DFT results

crystal & symmetry & case & theory & result \\
\hline
In2AlN3 & I-4m2 & +1.5% biaxial strain in the (001) plane, other dimensions held & DFT-PBEsol & energy relative to the unstrained cell 5.728 meV/atom; mean in-plane stress, positive in tension 4.742 GPa \\
SnBi2Se2Te2 & R3m & +0.8% biaxial strain in the (0001) plane & r2SCAN+rVV10 & energy relative to the unstrained cell 0.877 meV/atom; mean in-plane stress, positive in tension 0.562 GPa \\
cubic BeZn$_{3}$S$_{4}$ & P$\bar{4}$3m, #215 & uniaxial strain ε = +1.6% along [001] & DFT-r2SCAN & energy relative to the unstrained cell 1.073 meV/atom; uniaxial stress, positive in tension 1.202 GPa \\
cubic Rh$_{4}$Sn$_{3}$Pb$_{5}$ & P$\bar{4}$3m, #215 & [110] axis strained by +2.4%, remaining dimensions unchanged & DFT-HSE06 & energy relative to the unstrained cell 5.069 meV/atom; uniaxial stress, positive in tension 2.944 GPa \\